- YNi6Al6 (Immm): r²SCAN nearest-neighbour Ni–Al distance 2.45 Å, nearest-neighbour Ni–Ni distance 2.45 Å, nearest-neighbour Y–Al distance 2.82 Å
- Sc-Mn-Cu compound Sc6MnCu5 (Immm): r²SCAN density of electronic states at ε_F 0.65 per eV per atom
- Cr-Fe-Ru-Ga compound CrFeRuGa (Imm2): r²SCAN nearest-neighbour Cr–Fe distance 2.50 Å, nearest-neighbour Fe–Ga distance 2.56 Å, nearest-neighbour Ru–Ga distance 2.62 Å
- Ga2VBr8 (C2/m): r2SCAN+U+rVV10 Pugh's ratio B/G 1.93, longitudinal wave velocity 2.20 km s⁻¹, sound velocity v_T (shear mode) 1.22 km s⁻¹, average speed of sound 1.35 km s⁻¹, θ_D 129 K, κ_min 0.27 W/mK
- Y-Fe compound YFe3 (P63/mmc): r²SCAN density of electronic states at ε_F 0.53 per eV per atom
- Tl2OsCl4F2 (C2/m): r2SCAN+rVV10 theoretical energy gap 0.94 eV
- potassium indium neptunium chloride (K2InNpCl6) (C2/m): r2SCAN+rVV10 hole effective mass at 5 degrees from the direction perpendicular to the bc plane 5.8 m_0
- Cs2SiH6 (P-3m1): r²SCAN E_form -0.26 eV/atom